Simulation summary

According to r2SCAN meta-GGA, Sr₂Cu₃AuSn₄ (No. 1) has an average distance from Au to its 6 nearest neighbors of 2.744 angstrom.